Ni2As (space group Fm-3m); HSE12; calculated band-gap energy: 0.00 eV
ordered In0.8Ga0.2N (space group Imm2); DFT (PBEsol); average volume per atom: 14.6 A^3/atom
Ba2SrRe2O8 (space group R-3m); DFT (PBEsol) (remark: not the ground state); average volume per atom: 16.3 A^3/atom
MgPd5P (space group P4/mmm); vdW-DF-cx (remark: doubtful: it includes the strain energy of another functional's geometry); formation energy from the elements: -0.56 eV per atom
NaLiLaYTe4 (space group P2/m); PET-MAD-S 1.6 (machine-learned potential); Voigt–Reuss–Hill shear modulus: 17.11 GPa; polycrystalline Young's modulus (Hill): 43.20 GPa; highest phonon frequency at q = 0 for the cell used in the calculation: 189.8 cm^-1; ν (Hill average): 0.263; longitudinal sound velocity vl (polycrystalline): 3.239 km s⁻¹; shear sound speed (polycrystalline): 1.838 km s⁻¹
Li2ZnBrCl3 (space group Cm); SG4 (remark: doubtful); mh* (harmonic average over directions): 2.002 m_0
ordered GaP0.5As0.5 (space group P3m1), +1% biaxial strain parallel to (0001); SevenNet-0 (machine-learned potential); strain energy per atom: 1.663 meV/atom; mean in-plane stress (negative in compression): 1.187 GPa
CsLiPdH2 (space group I4mm); r2SCAN meta-GGA; lowest optical-branch frequency at the BZ center (negative for an imaginary mode): -123.7 cm^-1